DFT results

| Crystal | Space group | Case | Theory | Remark | Result |
|---|---|---|---|---|---|
| monoclinic Mn-Co compound Mn<sub>3</sub>Co<sub>2</sub> | C2/c | (0 0 1) slab, 5.8 Å film | DFT (LDA) | doubtful | net magnetic moment μ 1.27 Bohr magnetons per atom |
| monoclinic Zr<sub>3</sub>HfSiN<sub>2</sub> | C2 | - | PET-MAD-S 1.6 (machine-learned potential) | - | volume per atom 16.3 A^3/atom |
| tetragonal Ir<sub>2</sub>LaGeSi | I4mm | (1 0 0) slab, 8.3 Å film | DFT-HSE06 | - | calculated electronic band gap 0.00 eV |
| D019 YMg<sub>3</sub> | - | V<sub>Mg</sub><sup>0</sup>, 24-atom cell | DFT (LDA) | - | mean density of states in a window of roughly ±0.4 eV centred on E<sub>F</sub> 0.771 states/eV per atom |
| trigonal tungsten cobalt nickel silicide WCoNi<sub>2</sub>Si<sub>5</sub> | P3m1 | (11-20) slab, 7.5 Å film | DFT-r2SCAN | - | calculated electronic band gap 0.00 eV |
| AgTlO2 | R-3m | Au substituting for Ag, 11.1% Au | AM05 | - | mean density of states in a window of roughly ±0.4 eV centred on E<sub>F</sub> 0.318 states/eV per atom |
| indium chloride InCl<sub>3</sub> | - | Ti<sub>In</sub> in a sheet, 1 in 8 | DFT-PBEsol | - | E<sub>vac</sub> − E<sub>VBM</sub> 5.23 eV |
| cubic zirconium nitride Zr<sub>4</sub>N | Pm-3m | C<sub>N</sub>, 1 in 8 | DFT (LDA) | doubtful: it includes the strain energy of another functional's geometry | energy of substitution 3.11 eV |